{"formula": "amorphous In-Ga-Zn-O (In:Ga:Zn = 2:1:1)", "case": "O atom (neighbours Ga at 1.83 Å (which has 4 O), Ga at 1.95 Å (5 O), In at 2.16 Å (6 O)), defect-free, quenched sample 8, 1 eV broadening, energy scale calibrated to ZnO's measured peak", "xc": "r2SCAN with half a core hole", "remark": "such values missed their lab check; a learned potential made the glass", "oxygen K-edge XAS onset (0.25 Mb cross-section threshold) [eV]": 531.96, "center of mass of the O K-edge XAS spectrum between 528 and 548 eV [eV]": 539.16, "1st peak energy in O K-XANES (of 2 peaks) [eV]": 534.2, "energy of the 2nd of 2 maxima in the oxygen K-edge X-ray absorption spectrum [eV]": 539.9}
{"formula": "amorphous In-Ga oxide (In:Ga = 1:1)", "case": "O atom (neighbours In at 2.05 Å (which has 4 O), In at 2.16 Å (5 O), In at 2.31 Å (6 O), In at 2.35 Å (6 O); 2.18 Å from the defect) at an O vacancy (charge +2; the missing O was bonded to 3 In and 1 Ga; nearest metals In at 2.4 Å, In at 2.4 Å, Ga at 2.5 Å, In at 2.6 Å and Ga at 3.1 Å), 1 eV broadening, energy scale calibrated to ZnO's measured peak", "xc": "LAK with a full core hole on r2SCAN geometries", "remark": "such values missed their lab check; a learned potential made the glass; includes a lasting rearrangement of the glass", "oxygen K-edge XAS onset (0.25 Mb cross-section threshold) [eV]": 531.45, "center of mass of the O K-edge XAS spectrum between 528 and 548 eV [eV]": 538.12, "1st peak energy in O K-XANES (of 3 peaks) [eV]": 533.0, "energy of the 2nd of 3 maxima in the oxygen K-edge X-ray absorption spectrum [eV]": 537.7, "position of the 3rd of 3 oxygen K-edge X-ray absorption peaks [eV]": 542.0}
{"formula": "non-crystalline Ga-Zn oxide of metal composition Ga:Zn = 5:1", "case": "O atom (neighbours Ga at 1.83 Å (which has 4 O), Ga at 1.95 Å (5 O), Zn at 2.07 Å (4 O)), defect-free, quenched sample 3, 1 eV broadening, energy scale calibrated to ZnO's measured peak", "xc": "LAK with a full core hole on r2SCAN geometries", "remark": "such values missed their lab check; a learned potential made the glass", "oxygen K-edge XAS onset (0.25 Mb cross-section threshold) [eV]": 532.44, "center of mass of the O K-edge XAS spectrum between 528 and 548 eV [eV]": 538.29, "1st peak energy in O K-XANES (of 2 peaks) [eV]": 534.3, "energy of the 2nd of 2 maxima in the oxygen K-edge X-ray absorption spectrum [eV]": 540.7}
{"formula": "non-crystalline In-Ga oxide of metal composition In:Ga = 2:1", "case": "O atom (neighbours Ga at 1.91 Å (which has 5 O), In at 2.06 Å (6 O), In at 2.14 Å (6 O)), defect-free, quenched sample 7, 1 eV broadening, energy scale calibrated to ZnO's measured peak", "xc": "r2SCAN with a full core hole", "remark": "such values missed their lab check; a learned potential made the glass", "oxygen K-edge XAS onset (0.25 Mb cross-section threshold) [eV]": 531.78, "center of mass of the O K-edge XAS spectrum between 528 and 548 eV [eV]": 538.45, "1st peak energy in O K-XANES (of 4 peaks) [eV]": 533.8, "energy of the 2nd of 4 maxima in the oxygen K-edge X-ray absorption spectrum [eV]": 535.7, "position of the 3rd of 4 oxygen K-edge X-ray absorption peaks [eV]": 538.6, "O K-edge XAS peak position (4th of 4 peaks) [eV]": 540.2}
{"formula": "amorphous Ga-Zn oxide (Ga:Zn = 1:2)", "case": "O atom (neighbours Ga at 1.86 Å (which has 4 O), Ga at 1.88 Å (4 O), Zn at 2.02 Å (4 O); 3.78 Å from the defect) at an O vacancy (charge 0; the missing O was bonded to 1 Ga and 2 Zn; nearest metals Zn at 1.4 Å, Ga at 1.5 Å, Zn at 2.2 Å, Ga at 3.2 Å and Ga at 3.5 Å), 1 eV broadening, energy scale calibrated to ZnO's measured peak", "xc": "r2SCAN with half a core hole", "remark": "such values missed their lab check; a learned potential made the glass", "oxygen K-edge XAS onset (0.25 Mb cross-section threshold) [eV]": 532.72, "center of mass of the O K-edge XAS spectrum between 528 and 548 eV [eV]": 539.01, "1st peak energy in O K-XANES (of 2 peaks) [eV]": 537.4, "energy of the 2nd of 2 maxima in the oxygen K-edge X-ray absorption spectrum [eV]": 545.4}
{"formula": "amorphous In-Ga-Zn oxide (In:Ga:Zn = 2:1:3)", "case": "O atom (of a hydroxyl; neighbours Zn at 1.89 Å (which has 4 O), Zn at 2.04 Å (5 O), In at 2.30 Å (6 O); H at 0.970 Å; 0.97 Å from the defect) at interstitial H (charge +1; as a hydroxyl; nearest metals Zn at 2.3 Å, Zn at 2.4 Å, Ga at 2.5 Å, In at 2.9 Å and In at 2.9 Å), 1 eV broadening, energy scale calibrated to ZnO's measured peak", "xc": "LAK with a full core hole on r2SCAN geometries", "remark": "such values missed their lab check; a learned potential made the glass", "oxygen K-edge XAS onset (0.25 Mb cross-section threshold) [eV]": 533.60, "center of mass of the O K-edge XAS spectrum between 528 and 548 eV [eV]": 539.68, "1st peak energy in O K-XANES (of 3 peaks) [eV]": 535.8, "energy of the 2nd of 3 maxima in the oxygen K-edge X-ray absorption spectrum [eV]": 539.4, "position of the 3rd of 3 oxygen K-edge X-ray absorption peaks [eV]": 542.2}
{"formula": "amorphous In-Ga oxide (In:Ga = 1:5)", "case": "O atom (neighbours Ga at 1.89 Å (which has 4 O), Ga at 1.95 Å (5 O), Ga at 2.13 Å (5 O), In at 2.64 Å (6 O); 1.8 Å from the defect) at an O vacancy (charge +2; the missing O was bonded to 3 Ga; nearest metals Ga at 1.9 Å, Ga at 1.9 Å, Ga at 2.0 Å, Ga at 3.5 Å and Ga at 3.6 Å), 1 eV broadening, energy scale calibrated to ZnO's measured peak", "xc": "r2SCAN with half a core hole", "remark": "such values missed their lab check; a learned potential made the glass", "oxygen K-edge XAS onset (0.25 Mb cross-section threshold) [eV]": 532.50, "center of mass of the O K-edge XAS spectrum between 528 and 548 eV [eV]": 538.61, "1st peak energy in O K-XANES (of 3 peaks) [eV]": 534.6, "energy of the 2nd of 3 maxima in the oxygen K-edge X-ray absorption spectrum [eV]": 538.7, "position of the 3rd of 3 oxygen K-edge X-ray absorption peaks [eV]": 541.4}
{"formula": "amorphous In-Ga-Zn-O (In:Ga:Zn = 1:4:1)", "case": "O atom (neighbours Ga at 1.99 Å (which has 5 O), Ga at 2.00 Å (5 O), In at 2.11 Å (5 O)), defect-free, quenched sample 8, 1 eV broadening, energy scale calibrated to ZnO's measured peak", "xc": "r2SCAN with half a core hole", "remark": "such values missed their lab check; a learned potential made the glass", "oxygen K-edge XAS onset (0.25 Mb cross-section threshold) [eV]": 531.64, "center of mass of the O K-edge XAS spectrum between 528 and 548 eV [eV]": 538.83, "1st peak energy in O K-XANES (of 3 peaks) [eV]": 534.4, "energy of the 2nd of 3 maxima in the oxygen K-edge X-ray absorption spectrum [eV]": 538.4, "position of the 3rd of 3 oxygen K-edge X-ray absorption peaks [eV]": 541.6}
{"formula": "amorphous In-Ga-Zn-O (In:Ga:Zn = 4:1:1)", "case": "O atom (of those within 4 Å) whose 1s level changes most at an O vacancy (charge +2)", "xc": "r2SCAN with a full core hole", "remark": "such values missed their lab check; a learned potential made the glass; some sites include a lasting rearrangement of the glass", "site-averaged O K-edge XANES onset energy (5 sites with 3 In nearest neighbors, 0.25 Mb cross-section criterion, 1 eV broadening, energy scale aligned with the measured ZnO peak) [eV]": 531.01, "site-averaged O K-edge XANES onset energy (6 sites with 4 In nearest neighbors, 0.25 Mb cross-section criterion, 1 eV broadening, energy scale aligned with the measured ZnO peak) [eV]": 531.33, "site-averaged O K-edge XANES onset energy (4 sites with 1 In, 1 Ga, and 1 Zn nearest neighbors, 0.25 Mb cross-section criterion, 1 eV broadening, energy scale aligned with the measured ZnO peak) [eV]": 531.56, "center of gravity of the O K-edge absorption from 528 to 548 eV (mean of 31 sites, 1 eV broadening, energy scale calibrated to the measured ZnO peak) [eV]": 538.32, "lowest O K-edge XAS centroid among 31 sites (528–548 eV window, 1 eV broadening, aligned to the experimental peak of ZnO) [eV]": 537.85, "normalized first moment of the O K-edge XAS over 528–548 eV (1 eV broadening, energy axis aligned to the experimental ZnO peak, highest of 31 sites) [eV]": 538.95}
{"formula": "amorphous In-Ga-Zn-O (In:Ga:Zn = 10:1:1)", "case": "O atom (of a hydroxyl; neighbours In at 2.01 Å (which has 5 O), In at 2.16 Å (6 O), In at 2.49 Å (5 O); H at 1.043 Å; 1.04 Å from the defect) at interstitial H (charge +1; as a hydroxyl; nearest metals In at 2.5 Å, In at 2.6 Å, In at 2.6 Å, In at 2.7 Å and In at 3.2 Å), 1 eV broadening, energy scale calibrated to ZnO's measured peak", "xc": "r2SCAN with half a core hole", "remark": "such values missed their lab check; a learned potential made the glass", "oxygen K-edge XAS onset (0.25 Mb cross-section threshold) [eV]": 532.43, "center of mass of the O K-edge XAS spectrum between 528 and 548 eV [eV]": 540.44, "1st peak energy in O K-XANES (of 2 peaks) [eV]": 533.9, "energy of the 2nd of 2 maxima in the oxygen K-edge X-ray absorption spectrum [eV]": 542.3}
{"formula": "amorphous In-Ga-Zn-O (In:Ga:Zn = 3:1:2)", "case": "O atom (neighbours Ga at 1.81 Å (which has 4 O), In at 2.07 Å (6 O), In at 2.14 Å (6 O)), defect-free, quenched sample 6, 1 eV broadening, energy scale calibrated to ZnO's measured peak", "xc": "LAK with a full core hole on r2SCAN geometries", "remark": "such values missed their lab check; a learned potential made the glass", "oxygen K-edge XAS onset (0.25 Mb cross-section threshold) [eV]": 532.04, "center of mass of the O K-edge XAS spectrum between 528 and 548 eV [eV]": 538.65, "1st peak energy in O K-XANES (of 3 peaks) [eV]": 534.0, "energy of the 2nd of 3 maxima in the oxygen K-edge X-ray absorption spectrum [eV]": 535.7, "position of the 3rd of 3 oxygen K-edge X-ray absorption peaks [eV]": 540.0}
{"formula": "non-crystalline In-Zn oxide of metal composition In:Zn = 1:1", "case": "O atom (of a hydroxyl; neighbours In at 2.08 Å (which has 5 O), In at 2.32 Å (6 O), In at 2.39 Å (6 O); H at 1.013 Å; 1.01 Å from the defect) at interstitial H (charge +1; as a hydroxyl; nearest metals Zn at 2.5 Å, In at 2.6 Å, In at 2.6 Å, In at 2.7 Å and In at 3.1 Å), 1 eV broadening, energy scale calibrated to ZnO's measured peak", "xc": "LAK with a full core hole on r2SCAN geometries", "remark": "such values missed their lab check; a learned potential made the glass; includes a lasting rearrangement of the glass", "oxygen K-edge XAS onset (0.25 Mb cross-section threshold) [eV]": 532.51, "center of mass of the O K-edge XAS spectrum between 528 and 548 eV [eV]": 539.65, "1st peak energy in O K-XANES (of 3 peaks) [eV]": 535.6, "energy of the 2nd of 3 maxima in the oxygen K-edge X-ray absorption spectrum [eV]": 540.0, "position of the 3rd of 3 oxygen K-edge X-ray absorption peaks [eV]": 541.7}